First-principles data

ordered CsUO$_3$Br$_{0.5}$Cl$_{0.5}$ (Pm, monoclinic) by HISS (remark: doubtful: it includes the strain energy of another functional's geometry) -> energy of mixing from CsUO3Cl and CsUO3Br in the P21/m structure 0.788 meV/atom